Computed values

1. amorphous HfO2 with 6.7 OH/nm², HfCl4 adsorbed on a full inhibitor layer of iodoethane (bound by EtI → C2H5* + I*; 1.7 per nm²), less one molecule per cell,, surface cell area 1.19 nm², p = 10 Pa: transition-state theory on rev-vdW-DF2//r²SCAN+rVV10 (remark: not checked against measurements; one patch of a glass that a learned potential made; with estimated vibrations) log10(equilibrium coverage) of the molecularly adsorbed species at 250 °C, as a fraction of sites and with reactions neglected 0.0
2. SiClN(CH3)2 adsorbed on Si-terminated hexagonal MoSi2(10-11): rev-vdW-DF2 d(N_ads–Si_surf), shortest 1.96 angstrom, d(Si_ads–Mo_surf), shortest 2.59 angstrom, shortest Si(adsorbate)–Si(surface) bond length 2.62 angstrom, C-N bond length of the adsorbed species 1.49 angstrom, N-Si bond length of the adsorbed species 1.96 angstrom, Si-Cl bond length of the adsorbed species 2.12 angstrom
3. gas-phase dissociative ionization e⁻ + SiMe2(nBu) → SiMe(nBu) + CH3⁺ + 2 e⁻: PBE0-D3(BJ)//ωB97X-D3(BJ) (remark: not checked against measurements) thermodynamic threshold energy at 0 K 12.83 eV
4. pair of neutral Sr and Tc atoms in vacuum, interaction energy as a fraction of the bare internuclear repulsion, lowest state identified: scalar-relativistic r²SCAN (remark: not checked against measurements; r2SCAN's free Tc atom has a configuration that isn't the lowest in CCSD(T)) screening function at an interatomic distance of 1 Å 0.00817, screening function at an interatomic distance of 1.1 Å 0.00563, screening function at an interatomic distance of 1.2 Å 0.00388, screening function at an interatomic distance of 1.3 Å 0.00266, screening function at an interatomic distance of 1.4 Å 0.00178, screening function at an interatomic distance of 1.5 Å 0.00116